Computed values

- monoclinic PtS₂Cl₂ (space group C2/m, #12), two-dimensional crystal, 1L: rVV10 ionization energy 6.99 eV
- cubic Mg₂Si (magnesium silicide) (space group Fm-3m, #225), platinum-for-magnesium substitution, 1 out of 16: hybrid DFT (HSE06) (remark: doubtful: it includes the strain energy of another functional's geometry) substitution energy 0.17 eV
- monoclinic SnGe₁₂Si₃ (space group Pm, #6), neutral silicon-site vacancy (site 3 of 3), 32-atom supercell, elemental reference states: optB88-vdW formation energy 0.88 eV
- hexagonal Ga₃RuZr₂ (space group P6₃/mmc, #194): PET-OMat-S (machine-learned potential) volume 17.0 Å³ per atom